Computed values

* INbP (P-6m2), pressure: 1.5 GPa: rev-vdW-DF2 volume change -12.12 %
* Cs2I6PbSn (P4/m), pressure: 4 GPa: LDA volume change -13.02 %
* Cd3Cu3P4 (P-42m), pressure: 6 GPa: GGA-PBE volume change -6.906 %
* Mo4S5SeTe2 (P3m1), pressure: 4 GPa: PBE+D3(BJ) volume change -5.813 %
* B6N5P (P-62m), pressure: 4.5 GPa: rev-vdW-DF2 volume change -9.075 %
* C3Mo3Sn2Zr2 (P3m1), pressure: 3 GPa: GGA-PBE volume change -2.342 %
* α-germanium monotelluride (R3m), pressure: 4 GPa: GGA-PBE volume change -8.768 %
* CuSb2Si (P4/mmm), pressure: 4 GPa: GGA-PBEsol volume change -4.269 %
* TaW2Mo2C5 (P3m1), at 6 GPa: GGA-PBE volume change -1.653 %
* AlInN3Y (P4mm), pressure: 3 GPa: GGA-PBEsol volume change -1.635 %
* yttrium tantalate (P-4m2), pressure: 1.5 GPa: GGA-PBEsol volume change -0.781 %
* Cd3SnS2Te2 (P4/mmm), at 0.5 GPa: r²SCAN volume change -0.880 %